With r2SCAN+rVV10, we obtain for Ga₂HgSSe₃ (P1) a C24 of 2.5 GPa, a C25 of 0.1 GPa, a C26 of 0.3 GPa, a C34 of 2.4 GPa, a C35 of -2.9 GPa and a C36 of -0.1 GPa. Calculations on Ba4La2Ti3Nb2O18 (R-3m) with DFT (r2SCAN) yield an electron density-of-states effective mass of 2.5 m_e, a NC (300 K) of 1e+20 cm^-3, a splitting between the lowest and second-lowest conduction bands of 0.01 eV, a hole effective mass of 4.1 m_e, a density-of-states mass md* for holes of 5.7 m_e and a NV (300 K) of 3.4e+20 cm^-3. Calculations on Sr2In7Sn (P-4m2) with DFT (r2SCAN) yield a R at λ = 450 nm of 68 %, a R at λ = 550 nm of 61 %, a R at λ = 633 nm of 57 % and a R at λ = 650 nm of 58 %. Calculations on F₆LiRb₂V (Fm3̄m) with r2SCAN+U yield an average Bader volume of Rb of 21.6 Å³, an average Bader volume of Li of 3.4 Å³, an average Bader volume of V of 7.7 Å³ and an average Bader volume of F of 14.0 Å³. Calculations on Nb₁₄PtRu (Cmmm) with DFT (r2SCAN) yield a bare Drude plasma energy of 5.38 eV, a smallest eigenvalue of the unscreened plasma frequency tensor of 4.74 eV, a first (lowest) plasmon energy of 11.20 eV, a −ε′/ε″ (633 nm) of 0.42, a solar absorptance αs (opaque) of 30 % and a T_lum (film thickness 10 nm) of 17 %. Calculations on Au₁₄GaPd (Amm2) with DFT (r2SCAN) yield an EFG tensor eigenvalue Vzz for Pd of 5.06 ×10²¹ V/m², an asymmetry parameter of the electric field gradient at Pd of 0.41, a magnitude of the Pd quadrupole coupling constant of 80.7 MHz, a frequency of the uppermost Pd NQR line of 23.5 MHz, an EFG tensor eigenvalue Vzz for Ga of -2.11 ×10²¹ V/m² and an asymmetry parameter of the electric field gradient at Ga of 0.73. With DFT (r2SCAN), we obtain for Bi₂InPt₂ (P2₁/m) an EFG tensor eigenvalue Vzz for In of 13.1 ×10²¹ V/m², an asymmetry parameter of the electric field gradient at In of 0.16, a magnitude of the In quadrupole coupling constant of 244 MHz and a frequency of the uppermost In NQR line of 40.6 MHz. Calculations on AuBa₂Ir (P2₁/m) with DFT (r2SCAN) yield a volume-normalized absorption cross section of a small nanosphere in water (400–700 nm) of 18 μm²/μm³ and a volume-normalized absorption cross section of a small nanosphere in water (700–1350 nm) of 8.8 μm²/μm³. Calculations on Ga₈In₆Mg (R3̄) with DFT (r2SCAN) yield a formation enthalpy of 0.04 eV/atom. With DFT (r2SCAN), we obtain for Mg5Se4S (Immm) an electron density-of-states effective mass of 0.67 m_e, a NC (300 K) of 1.4e+19 cm^-3, a splitting between the lowest and second-lowest conduction bands of 0.50 eV, a hole effective mass of 0.67 m_e, a density-of-states mass md* for holes of 1.3 m_e and a NV (300 K) of 3.5e+19 cm^-3. With DFT (r2SCAN), we obtain for Ca₂GaN (P2₁/m) a Ca 3d partial density of states at the Fermi level per eV per Ca atom of 0.13, a Ga 4s partial density of states at the Fermi level per eV per Ga atom of 0.080, a Ga 4p partial density of states at the Fermi level per eV per Ga atom of 0.84 and a N 2p partial density of states at the Fermi level per eV per N atom of 0.075. With DFT (r2SCAN), we obtain for Na2Hg2OsO6 (C2/m) an electron effective mass at 2° from [101] of 1.9 m_e, an electron m* (∥ b) of 3.6 m_e and an electron effective mass at 8° from [101̄] of 4.2 m_e.